Computed values

We ran MACE-MPA-0 (machine-learned potential) on neutral V_{Ni} in Pt3NiAl4 (R3) (in-plane biaxial strain of -0.5%, (0001) orientation (pseudocubic {111}), 32-atom simulation cell, elemental phases as reference) and found that its energy of formation is 1.12 eV.
We ran r²SCAN on neutral V_{O} (site 7 of 8) in Mg2InAl3O8 (Cm) (56-atom supercell, elemental reference states) and found that its energy of formation is 6.83 eV.
When neutral Si_{Ge} in GeSi3C3Sn (Cm) (32-atom supercell, elemental reference states) is calculated with r²SCAN, the energy of formation is -0.18 eV.
We ran AM05 on neutral V_{Ba} in rhombohedral BaTiO3 (35-atom supercell, elemental reference states) (remark: doubtful: it includes the strain energy of another functional's geometry) and found that its energy of formation is 8.88 eV.
We ran PET-OMat-S (machine-learned potential) on a neutral Sc vacancy (site 1 of 2) in Sc4AlN5 (C2/m) (30-atom cell, from the pure elements) and found that its energy of formation is 8.96 eV.
When neutral V_{S} (site 3 of 3) in LiTi3S6 (P-3m1) (40-atom supercell, elemental reference states) is calculated with PBE+D3(BJ), the energy of formation is 3.92 eV.
When neutral V_{Se} (site 4 of 7) in Nb2Mo2SSe7 (P3m1) (36-atom supercell, elemental reference states) is calculated with optB88-vdW (remark: doubtful: it includes the strain energy of another functional's geometry), the energy of formation is 2.44 eV.
When neutral V_{Ge} (site 5 of 9) in ordered Ge0.9Si0.1 (Cm) (in the silicon-rich limit, using a cell of 30 atoms) is calculated with LDA (remark: doubtful), the energy of formation is 2.08 eV.